Simulation summary

Task: estimate the PBE+U result for monoclinic Li2Fe3SbO8 (Cc).
Answer: formation energy from the elements -1.95 eV/atom

Task: estimate the r2SCAN meta-GGA result for tetragonal Ba3Pb2O7 (I4/mmm).
Answer: formation energy from the elements -2.15 eV/atom

Q: What does DFT (PBE) give for tetragonal HfZrSi2Se8 (I-4m2)?
A: The formation energy from the elements is -0.71 eV/atom.

Task: estimate the PET-OMat-S (machine-learned potential) result for tetragonal tin monophosphide.
Answer: formation energy from the elements -0.01 eV/atom